Q: What does ωB97X-D3(BJ) give for the homogeneous gas-phase protolytic reaction between Sn(CH₃)₃(NH₂) and NH₃ producing Sn(CH₃)₂(NH₂)₂ and CH₄?
A: The S(TS) − S(separated reactants) at 298 K and 1 bar on the singlet spin surface is -153.5 J/(mol K) and the ΔE_ZPE (singlet TS minus separated reactants) is -5.1 kJ/mol.

Q: What does ωB97X-D3(BJ) give for the homogeneous gas-phase protolytic reaction between WClF₅ and HCl producing WCl₂F₄ and HF?
A: The S(TS) − S(separated reactants) at 298 K and 1 bar on the singlet spin surface is -140.5 J/(mol K) and the ΔE_ZPE (singlet TS minus separated reactants) is 1.9 kJ/mol.

Task: estimate the ωB97X-D3(BJ) result for the homogeneous gas-phase protolytic reaction between SiH₂IN(CH₃)₂ and HI producing SiHI₂N(CH₃)₂ and H₂.
Answer: S(TS) − S(separated reactants) at 298 K and 1 bar on the singlet spin surface -140.2 J/(mol K) and ΔE_ZPE (singlet TS minus separated reactants) 4.3 kJ/mol

Task: estimate the ωB97X-D3(BJ) result for the gas-phase protolysis Ga(C2H5)(OH)2 + H2O → Ga(OH)3 + C2H6.
Answer: S(TS) − S(separated reactants) at 298 K and 1 bar on the singlet spin surface -147.0 J/(mol K) and ΔE_ZPE (singlet TS minus separated reactants) -3.1 kJ/mol

Q: What does ωB97X-D3(BJ) give for the homogeneous gas-phase protolytic reaction between Rh(CH₂CHCH₂)₃ and PH₃ producing Rh(CH₂CHCH₂)₂(PH₂) and CH₃CHCH₂?
A: The S(TS) − S(separated reactants) at 298 K and 1 bar on the singlet spin surface is -161.4 J/(mol K) and the ΔE_ZPE (singlet TS minus separated reactants) is 0.1 kJ/mol.

Q: What does ωB97X-D3(BJ) give for the O-atom transfer Ru(CO)₃(g) + N₂O(g) → RuO(CO)₃(g) + N₂(g) (remark: spin-contaminated)?
A: The S(TS) − S(separated reactants) at 298 K and 1 bar on the singlet spin surface is -150.8 J/(mol K) and the ΔE_ZPE (singlet TS minus separated reactants) is -5.2 kJ/mol.

Q: What does ωB97X-D3(BJ) give for the gas-phase protolysis Rh(MeCp)(chd) + CH3CH2OH → Rh(CH3CH2O)(chd) + MeCpH (MeCpH: 1-methylcyclopentadiene, chd: 1,3-cyclohexadiene)?
A: The S(TS) − S(separated reactants) at 298 K and 1 bar on the singlet spin surface is -173.0 J/(mol K) and the ΔE_ZPE (singlet TS minus separated reactants) is -10.9 kJ/mol.

Q: What does ωB97X-D3(BJ) give for the gas-phase silylation Ti(N(CH3)2)2Cl2 + Si2H6 → Ti(N(CH3)2)2(SiH3)Cl + SiH3Cl?
A: The S(TS) − S(separated reactants) at 298 K and 1 bar on the singlet spin surface is -207.2 J/(mol K) and the ΔE_ZPE (singlet TS minus separated reactants) is 12.4 kJ/mol.